Relaxed structures from a DFT study of SiCl4 adsorbed on Si-terminated Mo3Si(110) precovered with 3.7 PF3 per nm²

They can include metastable forms and reference structures, such as a clean host or a free molecule. Learned potentials proposed many of the starting structures, and made any amorphous part.

A slab (Cl4F15Mo48P5Si25), relaxed in rev-vdW-DF2 with the first 32 atoms held:
97
Lattice="11.9807 0 0 -3.9936 11.2955 0 0 0 25" pbc="T T F"
Si 5.99 0 6
Si 9.984 1.412 6
Si 1.997 2.824 6
Si 5.99 4.236 6
Si -1.997 5.648 6
Si 1.997 7.06 6
Si 5.99 8.472 6
Si -1.997 9.884 6
Mo 0.499 0.706 6.865
Mo 3.494 0.706 6.865
Mo -0.499 3.53 6.865
Mo 8.486 3.53 6.865
Mo 4.493 6.354 6.865
Mo 7.488 6.354 6.865
Mo 0.499 9.178 6.865
Mo 3.494 9.178 6.865
Mo 7.987 0.706 7.729
Mo 5.99 2.118 7.729
Mo 3.994 3.53 7.729
Mo 1.997 4.942 7.729
Mo 0 6.354 7.729
Mo -1.997 7.766 7.729
Mo 7.987 9.178 7.729
Mo 5.99 10.589 7.729
Mo 1.498 2.118 8.594
Mo 10.483 2.118 8.594
Mo 6.489 4.942 8.594
Mo 9.485 4.942 8.594
Mo 2.496 7.766 8.594
Mo 5.491 7.766 8.594
Mo -1.498 10.589 8.594
Mo 1.498 10.589 8.594
Si 3.997 1.416 9.433
Si 7.998 2.828 9.429
Si 0.001 4.229 9.444
Si 3.994 5.659 9.426
Si 7.985 7.055 9.431
Si -0.005 8.476 9.438
Si 3.986 9.883 9.445
Si -3.987 11.293 9.437
Mo 9.46 0.606 10.31
Mo 6.552 0.782 10.322
Mo 5.433 3.445 10.308
Mo 2.547 3.612 10.321
Mo 1.409 6.298 10.31
Mo -1.413 6.407 10.314
Mo -2.554 9.095 10.318
Mo 6.512 9.276 10.309
Mo 2.007 0.717 11.142
Mo 7.995 4.943 11.139
Mo 5.99 6.359 11.137
Mo 0.006 10.604 11.142
Mo -0.001 2.106 11.15
Mo 9.992 3.518 11.159
Mo 3.978 7.768 11.158
Mo 1.984 9.174 11.151
Mo 7.574 2.234 12.036
Mo 3.579 5.064 12.026
Mo 8.402 7.642 12.033
Mo 4.433 2.038 12.303
Mo 0.422 4.796 12.257
Mo -0.422 7.904 12.262
Mo 4.377 10.461 12.254
Mo 7.584 10.704 12.264
Si -2.036 9.836 12.64
Si 6.009 0.075 12.669
Si 9.907 1.32 12.669
Si 2.057 2.865 12.666
Si 5.952 4.178 12.652
Si -1.944 5.741 12.666
Si 1.936 6.955 12.669
Si 6.065 8.551 12.651
P 0.335 4.455 14.619
P -0.365 8.264 14.63
P 4.082 10.165 14.614
P 7.847 10.857 14.634
P 4.521 2.218 14.667
F -0.096 3.015 15.12
F 2.836 9.303 15.072
F -0.045 9.731 15.13
F 1.1 0.382 15.166
F 5.873 1.969 15.444
F 4.136 3.567 15.395
F 10.762 0.281 15.547
F 3.621 1.254 15.53
F 1.598 4.641 15.541
F -0.682 5.253 15.537
F -1.631 7.999 15.53
F 5.14 9.373 15.495
F 8.034 9.574 15.531
F 7.879 0.083 15.597
Cl 6.918 6.306 15.579
F 0.694 7.54 15.56
Cl 8.627 3.47 15.809
Si 7.754 4.971 16.883
Cl 9.151 5.914 18.015
Cl 6.304 4.2 18.08

A slab (Cl4F15Mo48P5Si25), relaxed in rev-vdW-DF2 with the first 32 atoms held:
97
Lattice="11.9807 0 0 -3.9936 11.2955 0 0 0 25" pbc="T T F"
Si 5.99 0 6
Si 9.984 1.412 6
Si 1.997 2.824 6
Si 5.99 4.236 6
Si -1.997 5.648 6
Si 1.997 7.06 6
Si 5.99 8.472 6
Si -1.997 9.884 6
Mo 0.499 0.706 6.865
Mo 3.494 0.706 6.865
Mo -0.499 3.53 6.865
Mo 8.486 3.53 6.865
Mo 4.493 6.354 6.865
Mo 7.488 6.354 6.865
Mo 0.499 9.178 6.865
Mo 3.494 9.178 6.865
Mo 7.987 0.706 7.729
Mo 5.99 2.118 7.729
Mo 3.994 3.53 7.729
Mo 1.997 4.942 7.729
Mo 0 6.354 7.729
Mo -1.997 7.766 7.729
Mo 7.987 9.178 7.729
Mo 5.99 10.589 7.729
Mo 1.498 2.118 8.594
Mo 10.483 2.118 8.594
Mo 6.489 4.942 8.594
Mo 9.485 4.942 8.594
Mo 2.496 7.766 8.594
Mo 5.491 7.766 8.594
Mo -1.498 10.589 8.594
Mo 1.498 10.589 8.594
Si 3.996 1.416 9.433
Si 7.998 2.828 9.429
Si 0.001 4.229 9.444
Si 3.994 5.659 9.426
Si 7.985 7.055 9.431
Si -0.005 8.476 9.437
Si 3.986 9.883 9.445
Si -3.987 11.293 9.437
Mo 9.46 0.606 10.31
Mo 6.552 0.782 10.321
Mo 5.433 3.445 10.308
Mo 2.547 3.612 10.321
Mo 1.409 6.297 10.31
Mo -1.413 6.406 10.314
Mo -2.553 9.095 10.317
Mo 6.512 9.276 10.309
Mo 2.007 0.716 11.142
Mo 7.995 4.943 11.14
Mo 5.99 6.359 11.137
Mo 0.006 10.604 11.142
Mo -0.001 2.106 11.15
Mo 9.992 3.519 11.159
Mo 3.979 7.768 11.158
Mo 1.984 9.174 11.151
Mo 7.574 2.234 12.036
Mo 3.579 5.064 12.026
Mo 8.402 7.641 12.033
Mo 4.433 2.038 12.303
Mo 0.422 4.796 12.257
Mo -0.422 7.904 12.262
Mo 4.377 10.461 12.254
Mo 7.584 10.703 12.264
Si -2.036 9.836 12.64
Si 6.009 0.075 12.668
Si 9.907 1.319 12.669
Si 2.057 2.865 12.666
Si 5.952 4.178 12.652
Si -1.944 5.741 12.667
Si 1.936 6.955 12.669
Si 6.065 8.551 12.651
P 0.338 4.455 14.619
P -0.364 8.264 14.629
P 4.081 10.166 14.614
P 7.847 10.852 14.635
P 4.522 2.216 14.667
F -0.092 3.015 15.121
F 2.833 9.308 15.072
F -0.046 9.732 15.129
F 1.101 0.373 15.169
F 5.873 1.965 15.444
F 4.139 3.565 15.396
F 10.763 0.277 15.548
F 3.62 1.252 15.529
F 1.604 4.641 15.54
F -0.676 5.253 15.539
F -1.631 7.999 15.53
F 5.138 9.372 15.495
F 8.029 9.567 15.529
F 7.882 0.085 15.596
Cl 6.84 6.285 15.598
F 0.694 7.542 15.56
Cl 8.621 3.491 15.774
Si 7.733 4.963 16.876
Cl 9.129 5.935 17.985
Cl 6.328 4.148 18.097

A slab (Cl4F15Mo48P5Si25), relaxed in rev-vdW-DF2 with the first 32 atoms held:
97
Lattice="11.9807 0 0 -3.9936 11.2955 0 0 0 25" pbc="T T F"
Si 5.99 0 6
Si 9.984 1.412 6
Si 1.997 2.824 6
Si 5.99 4.236 6
Si -1.997 5.648 6
Si 1.997 7.06 6
Si 5.99 8.472 6
Si -1.997 9.884 6
Mo 0.499 0.706 6.865
Mo 3.494 0.706 6.865
Mo -0.499 3.53 6.865
Mo 8.486 3.53 6.865
Mo 4.493 6.354 6.865
Mo 7.488 6.354 6.865
Mo 0.499 9.178 6.865
Mo 3.494 9.178 6.865
Mo 7.987 0.706 7.729
Mo 5.99 2.118 7.729
Mo 3.994 3.53 7.729
Mo 1.997 4.942 7.729
Mo 0 6.354 7.729
Mo -1.997 7.766 7.729
Mo 7.987 9.178 7.729
Mo 5.99 10.589 7.729
Mo 1.498 2.118 8.594
Mo 10.483 2.118 8.594
Mo 6.489 4.942 8.594
Mo 9.485 4.942 8.594
Mo 2.496 7.766 8.594
Mo 5.491 7.766 8.594
Mo -1.498 10.589 8.594
Mo 1.498 10.589 8.594
Si 3.996 1.416 9.433
Si 7.997 2.828 9.426
Si 0.002 4.229 9.445
Si 3.994 5.659 9.429
Si 7.984 7.056 9.431
Si -0.004 8.477 9.437
Si 3.986 9.882 9.444
Si -3.988 11.292 9.437
Mo 9.461 0.604 10.31
Mo 6.55 0.782 10.321
Mo 5.431 3.447 10.308
Mo 2.546 3.614 10.322
Mo 1.411 6.297 10.31
Mo -1.412 6.408 10.309
Mo -2.555 9.096 10.318
Mo 6.511 9.275 10.314
Mo 2.009 0.716 11.142
Mo 7.992 4.943 11.137
Mo 5.989 6.362 11.139
Mo 0.007 10.603 11.142
Mo 0.001 2.104 11.151
Mo 9.991 3.516 11.158
Mo 3.98 7.769 11.159
Mo 1.985 9.173 11.15
Mo 7.575 2.239 12.026
Mo 3.575 5.062 12.036
Mo 8.397 7.645 12.033
Mo 4.437 2.035 12.303
Mo 0.416 4.789 12.254
Mo -0.424 7.894 12.264
Mo 4.38 10.468 12.257
Mo 7.592 10.708 12.262
Si -2.028 9.831 12.64
Si 6.009 0.07 12.666
Si 9.905 1.319 12.669
Si 2.061 2.866 12.669
Si 5.949 4.181 12.652
Si -1.947 5.745 12.652
Si 1.935 6.956 12.669
Si 6.061 8.553 12.666
P 0.234 4.413 14.613
P -0.367 8.194 14.634
P 4.088 10.274 14.619
P 7.912 10.882 14.63
P 4.577 2.179 14.666
F 1.202 0.377 15.13
F -0.163 2.951 15.071
F 2.873 9.391 15.121
F -0.007 9.637 15.166
F 5.978 2.264 15.395
F 3.893 3.371 15.444
F 7.839 0.233 15.541
F 3.967 1.009 15.53
F -0.864 5.147 15.495
F 0.671 7.416 15.547
F -1.639 7.942 15.53
F 5.179 9.58 15.536
F 8.084 9.6 15.53
F 10.871 0.343 15.56
F 1.444 4.631 15.597
Cl 7.622 5.806 15.583
Cl 4.378 6.47 15.805
Si 6.082 6.149 16.883
Cl 6.503 7.781 18.015
Cl 5.836 4.526 18.08

A slab (Cl4F15Mo48P5Si25), relaxed in rev-vdW-DF2 with the first 32 atoms held:
97
Lattice="11.9807 0 0 -3.9936 11.2955 0 0 0 25" pbc="T T F"
Si 5.99 0 6
Si 9.984 1.412 6
Si 1.997 2.824 6
Si 5.99 4.236 6
Si -1.997 5.648 6
Si 1.997 7.06 6
Si 5.99 8.472 6
Si -1.997 9.884 6
Mo 0.499 0.706 6.865
Mo 3.494 0.706 6.865
Mo -0.499 3.53 6.865
Mo 8.486 3.53 6.865
Mo 4.493 6.354 6.865
Mo 7.488 6.354 6.865
Mo 0.499 9.178 6.865
Mo 3.494 9.178 6.865
Mo 7.987 0.706 7.729
Mo 5.99 2.118 7.729
Mo 3.994 3.53 7.729
Mo 1.997 4.942 7.729
Mo 0 6.354 7.729
Mo -1.997 7.766 7.729
Mo 7.987 9.178 7.729
Mo 5.99 10.589 7.729
Mo 1.498 2.118 8.594
Mo 10.483 2.118 8.594
Mo 6.489 4.942 8.594
Mo 9.485 4.942 8.594
Mo 2.496 7.766 8.594
Mo 5.491 7.766 8.594
Mo -1.498 10.589 8.594
Mo 1.498 10.589 8.594
Si 0 0.011 9.429
Si 3.99 1.408 9.431
Si 7.983 2.829 9.437
Si -0.007 4.235 9.444
Si 3.999 5.645 9.437
Si 7.99 7.064 9.433
Si 0.01 8.476 9.426
Si 3.995 9.876 9.445
Mo 9.398 0.65 10.31
Mo 6.575 0.76 10.309
Mo 5.432 3.448 10.318
Mo 2.517 3.627 10.314
Mo 1.474 6.252 10.31
Mo -1.437 6.43 10.321
Mo -2.556 9.095 10.309
Mo 6.54 9.262 10.322
Mo 1.995 0.714 11.14
Mo 7.993 4.955 11.142
Mo 6.002 6.364 11.142
Mo 0.005 10.591 11.137
Mo -0.014 2.122 11.159
Mo 9.972 3.525 11.15
Mo 3.994 7.752 11.151
Mo 2.003 9.164 11.158
Mo 4.404 1.997 12.033
Mo -0.412 7.886 12.026
Mo 7.568 10.71 12.036
Mo 7.563 2.246 12.264
Mo 0.386 4.821 12.257
Mo 3.598 5.061 12.263
Mo 8.43 7.683 12.303
Mo 4.409 10.437 12.255
Si 5.959 4.183 12.64
Si 6.039 0.097 12.652
Si 9.922 1.308 12.669
Si 2.067 2.905 12.666
Si -1.979 5.718 12.666
Si 1.918 6.967 12.669
Si 6.055 8.514 12.669
Si -2.039 9.828 12.653
P 7.619 2.545 14.635
P 0.093 4.627 14.618
P 3.917 5.233 14.63
P 4.226 10.059 14.613
P 8.57 7.826 14.666
F -1.123 3.747 15.12
F 5.194 6.024 15.132
F 3.826 8.597 15.069
F 7.977 3.987 15.167
F -2.01 7.91 15.395
F 7.886 9.018 15.444
F 8.657 1.767 15.547
F 6.347 2.292 15.53
F 1.183 3.931 15.535
F 4.089 3.951 15.53
F -0.146 5.882 15.541
F 7.959 6.656 15.529
F 3.127 10.794 15.495
Cl 3.604 0.165 15.595
F 2.882 5.99 15.56
F 5.435 10.275 15.598
Cl 0.358 0.826 15.806
Si 2.058 0.507 16.889
Cl 2.472 2.14 18.023
Cl -2.185 10.181 18.088

A slab (Cl4F15Mo48P5Si25), relaxed in rev-vdW-DF2 with the first 32 atoms held:
97
Lattice="11.9807 0 0 -3.9936 11.2955 0 0 0 25" pbc="T T F"
Si 5.99 0 6
Si 9.984 1.412 6
Si 1.997 2.824 6
Si 5.99 4.236 6
Si -1.997 5.648 6
Si 1.997 7.06 6
Si 5.99 8.472 6
Si -1.997 9.884 6
Mo 0.499 0.706 6.865
Mo 3.494 0.706 6.865
Mo -0.499 3.53 6.865
Mo 8.486 3.53 6.865
Mo 4.493 6.354 6.865
Mo 7.488 6.354 6.865
Mo 0.499 9.178 6.865
Mo 3.494 9.178 6.865
Mo 7.987 0.706 7.729
Mo 5.99 2.118 7.729
Mo 3.994 3.53 7.729
Mo 1.997 4.942 7.729
Mo 0 6.354 7.729
Mo -1.997 7.766 7.729
Mo 7.987 9.178 7.729
Mo 5.99 10.589 7.729
Mo 1.498 2.118 8.594
Mo 10.483 2.118 8.594
Mo 6.489 4.942 8.594
Mo 9.485 4.942 8.594
Mo 2.496 7.766 8.594
Mo 5.491 7.766 8.594
Mo -1.498 10.589 8.594
Mo 1.498 10.589 8.594
Si 0.001 0.011 9.429
Si 3.99 1.408 9.431
Si 7.983 2.829 9.437
Si -0.007 4.234 9.444
Si 3.999 5.645 9.437
Si 7.99 7.064 9.433
Si 0.01 8.475 9.426
Si 3.995 9.876 9.445
Mo 9.398 0.65 10.31
Mo 6.575 0.76 10.309
Mo 5.432 3.448 10.318
Mo 2.518 3.627 10.314
Mo 1.474 6.252 10.31
Mo -1.437 6.429 10.321
Mo -2.556 9.094 10.308
Mo 6.54 9.262 10.322
Mo 1.995 0.714 11.139
Mo 7.994 4.955 11.142
Mo 6.002 6.364 11.142
Mo 0.005 10.591 11.137
Mo -0.013 2.122 11.159
Mo 9.972 3.525 11.15
Mo 3.994 7.752 11.151
Mo 2.004 9.164 11.158
Mo 4.404 1.997 12.033
Mo -0.412 7.886 12.026
Mo 7.568 10.71 12.036
Mo 7.563 2.246 12.264
Mo 0.387 4.82 12.257
Mo 3.599 5.061 12.262
Mo 8.431 7.683 12.303
Mo 4.41 10.437 12.255
Si 5.959 4.183 12.64
Si 6.04 0.097 12.652
Si 9.922 1.308 12.669
Si 2.067 2.905 12.666
Si -1.978 5.718 12.666
Si 1.918 6.967 12.669
Si 6.055 8.514 12.669
Si -2.039 9.828 12.652
P 7.618 2.545 14.635
P 0.094 4.624 14.619
P 3.918 5.234 14.63
P 4.228 10.059 14.613
P 8.571 7.826 14.666
F -1.121 3.74 15.12
F 5.195 6.025 15.13
F 3.831 8.597 15.071
F 7.976 3.987 15.168
F -2.009 7.911 15.395
F 7.888 9.019 15.444
F 8.656 1.768 15.548
F 6.346 2.291 15.53
F 1.185 3.93 15.536
F 4.091 3.951 15.53
F -0.149 5.878 15.542
F 7.961 6.657 15.53
F 3.129 10.793 15.495
Cl 3.62 0.133 15.577
F 2.883 5.99 15.56
F 5.438 10.278 15.597
Cl 0.382 0.822 15.82
Si 2.091 0.492 16.886
Cl 2.534 2.123 18.011
Cl -2.15 10.169 18.09
